compound	symmetry	system	functional	remark	activation energy for vacancy-mediated diffusion at equilibrium, referenced to the most stable site [eV]
Zr	P6_3/mmc	magnesium impurity atoms dissolved	RPBE on r2SCAN geometries	the same calculation in r2SCAN missed its lab check on differences between solutes	2.75
Al	Fm-3m	silicon impurity atoms dissolved	optB86b-vdW on r2SCAN geometries	the same calculation in r2SCAN missed its lab check on differences between solutes	0.96
Au	Fm-3m	silicon impurity atoms dissolved	optB86b-vdW on r2SCAN geometries	the same calculation in r2SCAN missed its lab check on differences between solutes; this route is in doubt	0.56
Os	P6_3/mmc	niobium impurity atoms dissolved	r2SCAN meta-GGA	this method missed its lab check on differences between solutes	6.27
Cu	Fm-3m	scandium impurity atoms dissolved	PBEsol on r2SCAN geometries	the same calculation in r2SCAN missed its lab check on differences between solutes	1.71
W	Pm-3n	calcium impurity atoms dissolved	RPBE on r2SCAN geometries	the same calculation in r2SCAN missed its lab check on differences between solutes	5.47